Simulation summary

Formula  Symmetry  Case  Theory  Result
K2H4CdCr2O10  P-1  Cs substituting for K, 25% Cs  RS-DDH  calculated widest band gap in the vicinity of the Fermi level 5.925 eV; calculated E_gap (HOMO-LUMO) 5.925 eV
SnS2  I-42d  Bi incorporated on the Sn sublattice, 1 in 10  r2SCAN  energy of substitution 1.70 eV
Fe2Ni7(0001) surface  P-31m  12.0 Å film  BEEF-vdW  work function 5.08 eV
MgV2O2F8  C2/m  ultrathin sheet, 1 layer  r²SCAN+rVV10  ΔEf -3.12 eV atom⁻¹